Computed values

| Compound | Space group | experiment | Method | ρ_calc [g/cm^3] | Cohesive energy (E_coh) [eV per atom] |
|---|---|---|---|---|---|
| rubidium telluride | P3̄m1 | Rb2Te (phase not stated): density = 3.62 g/cm³ (pycnometric) | r2SCAN+rVV10 | 3.79 | 2.46 |